α-Al₂O₃, C_O, charge +3, C1 symmetry by HSE06 at r²SCAN's lattice → mean distance from C to 2 O neighbours (for the defect's C) 1.417 Å
m-HfO₂, C_O-Mg_Hf, charge +2, at a 3-fold site of O, C1 symmetry by RPBE at r²SCAN's lattice → mean distance from C to 2 O neighbours (for the defect's C) 1.333 Å
quartz (SiO₂) (space group P3₂21), C_Si-V_O, charge -2, C1 symmetry by RPBE at r²SCAN's lattice (remark: the structure may be metastable in r2SCAN) → mean distance from C to 2 O neighbours (for the defect's C) 1.449 Å
monoclinic ZrO2 (space group P21/c), C on O's site next to Si on Zr's site, charge +4, at a 3-fold site of O, C1 symmetry by RPBE at r²SCAN's lattice → mean distance from C to 2 O neighbours (for the defect's C) 1.285 Å, mean distance from Si to 2 O neighbours (for the defect's Si) 1.735 Å
ordered Hf₀.₅Zr₀.₅O₂ (space group Pc), C_O-Mg_Hf, polar orthorhombic phase, Hf and Zr in alternate (001) planes, charge +2, at a 3-fold site of O, C1 symmetry by DFT-r2SCAN → mean distance from C to 2 O neighbours (for the defect's C) 1.309 Å, net spin moment 0 μB
beta-Ga2O3 (space group C2/m), C on O's site next to Mg on Ga's site, charge +2, at a 6-fold site of Ga and a 3-fold site of O, C1 symmetry by DFT-r2SCAN → mean distance from C to 2 O neighbours (for the defect's C) 1.397 Å, net spin moment 1 μB
bixbyite In₂O₃ (space group Ia3̄), C_O-Ge_In, charge +3, C1 symmetry by DFT-r2SCAN → mean distance from C to 2 O neighbours (for the defect's C) 1.286 Å, net spin moment 0 μB